Calculated properties

When RuCl2(CO)3(ads) → RuCl(CO)3(ads) + Cl(ads) on Ru(0001) at a CO precoverage of 7.9 nm⁻² (surface cell area 1.02 nm²) is calculated with harmonic transition-state theory on optB88-vdW//rev-vdW-DF2 (remark: the same calculation in rev-vdW-DF2 missed its lab check on clean surfaces' barriers; may be too fast, as any rise to the separated fragments isn't counted), the decadic logarithm of the forward rate coefficient in s⁻¹ at 200 °C is 10.4, the decadic logarithm of the forward rate coefficient in s⁻¹ at 300 °C is 10.8, the decadic logarithm of the forward rate coefficient in s⁻¹ at 400 °C is 11.0 and the log10 of the reactive sticking coefficient at 300 °C, neglecting site blocking by the layer is 0.0.
We ran harmonic transition-state theory on optB88-vdW//rev-vdW-DF2 on N2H4(ads) → NH2NH(ads) + H(ads) on Ir(211) at a NH precoverage of 9.1 nm⁻² (surface cell area 1.09 nm²) (remark: the same calculation in rev-vdW-DF2 missed its lab check on clean surfaces' barriers; the layer rearranges into a higher form than its reference, and a lower one may exist) and found that its decadic logarithm of the forward rate coefficient in s⁻¹ at 200 °C is 1.7, its decadic logarithm of the forward rate coefficient in s⁻¹ at 300 °C is 3.8, its decadic logarithm of the forward rate coefficient in s⁻¹ at 400 °C is 5.3 and its log10 of the reverse rate constant in s⁻¹ at 300 °C, per site at unit coverages is 6.4.
We ran harmonic transition-state theory on RPBE//rev-vdW-DF2 on the reaction AlClF* → AlCl* + F* on Al-terminated NiAl(100) and found that its decadic logarithm of the forward rate coefficient in s⁻¹ at 200 °C is 9.3, its decadic logarithm of the forward rate coefficient in s⁻¹ at 300 °C is 10.0, its decadic logarithm of the forward rate coefficient in s⁻¹ at 400 °C is 10.4 and its log10 of the reverse rate constant in s⁻¹ at 300 °C, per site at unit coverages is 4.7.
We ran harmonic transition-state theory on optB88-vdW//rev-vdW-DF2 on the reaction SiC(CH3)(CHC(CH3)(O))(O)* → acac* + Si* on Rh(100) (acac: acetylacetonate) (remark: the same calculation in rev-vdW-DF2 missed its lab check on barriers) and found that its decadic logarithm of the forward rate coefficient in s⁻¹ at 200 °C is 12.5, its decadic logarithm of the forward rate coefficient in s⁻¹ at 300 °C is 12.6, its decadic logarithm of the forward rate coefficient in s⁻¹ at 400 °C is 12.6 and its log10 of the reverse rate constant in s⁻¹ at 300 °C, per site at unit coverages is -0.1.
We ran harmonic transition-state theory on RPBE//rev-vdW-DF2 on breakdown of Hf(NH)Cl2 already adsorbed on Hf/N-terminated HfN(100) into HfCl2* and NH* and found that its decadic logarithm of the forward rate coefficient in s⁻¹ at 200 °C is -8.1, its decadic logarithm of the forward rate coefficient in s⁻¹ at 300 °C is -4.3, its decadic logarithm of the forward rate coefficient in s⁻¹ at 400 °C is -1.7 and its log10 of the reverse rate constant in s⁻¹ at 300 °C, per site at unit coverages is 5.9.
We ran harmonic transition-state theory on RPBE//rev-vdW-DF2 on the decomposition of surface-bound MoO2Br2 to surface-bound MoOBr2 and O on Mo(321) with 10.8 coadsorbed H atoms per nm² (surface cell area 1.11 nm²) (remark: it may split as it lands; a ligand has nearly left the adsorbed molecule; may be too fast, as any rise to the separated fragments isn't counted; further bonds break past the saddle) and found that its decadic logarithm of the forward rate coefficient in s⁻¹ at 200 °C is 7.5, its decadic logarithm of the forward rate coefficient in s⁻¹ at 300 °C is 8.4 and its decadic logarithm of the forward rate coefficient in s⁻¹ at 400 °C is 9.0.
When the reaction Al(N(CH3)2)2(Cp)* → Al(N(CH3)2)(Cp)* + N(CH3)2* on Al-terminated RuAl(100) is calculated with harmonic transition-state theory on RPBE//rev-vdW-DF2 (remark: an adsorbate's ring lies on the surface, and has nearly left its metal), the decadic logarithm of the forward rate coefficient in s⁻¹ at 200 °C is 6.2, the decadic logarithm of the forward rate coefficient in s⁻¹ at 300 °C is 7.5 and the decadic logarithm of the forward rate coefficient in s⁻¹ at 400 °C is 8.4.
When IrCl3* scission to IrCl2* + Cl* on Si-terminated IrSi (011) (axis convention b < a < c) precovered by 7.6 Si nm⁻² (surface cell area 1.57 nm²) is calculated with harmonic transition-state theory on RPBE//rev-vdW-DF2 (remark: an adsorbed state may be short-lived; it may split as it lands; no saddle, as the path falls straight to the products; may be too fast, as any rise to the separated fragments isn't counted), the decadic logarithm of the forward rate coefficient in s⁻¹ at 200 °C is 13.0, the decadic logarithm of the forward rate coefficient in s⁻¹ at 300 °C is 13.1 and the decadic logarithm of the forward rate coefficient in s⁻¹ at 400 °C is 13.1.
We ran harmonic transition-state theory on RPBE//rev-vdW-DF2 on the reaction cyclo[CH(Si)CHCHCHCH]* → (Cp)* + Si* on Mo/Si-terminated tetragonal MoSi2(110) and found that its decadic logarithm of the forward rate coefficient in s⁻¹ at 200 °C is 8.8, its decadic logarithm of the forward rate coefficient in s⁻¹ at 300 °C is 9.6, its decadic logarithm of the forward rate coefficient in s⁻¹ at 400 °C is 10.1 and its log10 of the reverse rate constant in s⁻¹ at 300 °C, per site at unit coverages is 10.4.